Simulation summary

HSE06 hybrid DFT run on (110) Mg3ZnAl surface [#12], film thickness 8.4 Å finished: WF = 3.5 eV
HISS run on (100) Ti3GaC surface [#127], film thickness 11.6 Å finished: WF = 2.6 eV
HSE06 hybrid DFT run on (100) Y5PtS4 surface [#139], film thickness 5.9 Å finished: WF = 2.8 eV
MS-B86bl run on RhCo, (110) thin film, approx. thickness: 9 Å, orientation: {100} (parent cubic basis) (remark: doubtful) finished: WF = 4.6 eV
r2SCAN meta-GGA run on FePd3Cu [Cmcm], (001) surface, 7.7 Å film finished: WF = 4.7 eV
GAM run on UAu2 [P6/mmm], (10-10) surface, 12.4 Å film (remark: not the ground state) finished: WF = 4.5 eV
HSE12s run on (001) Zr2O surface [#136], film thickness 9.8 Å finished: WF = 3.3 eV
HSE06 hybrid DFT run on (110) FeCoPt surface [#107], film thickness 5.7 Å (remark: doubtful: the cells may be in different spin or electronic states, so their differences needn't come from the stated change) finished: WF = 4.8 eV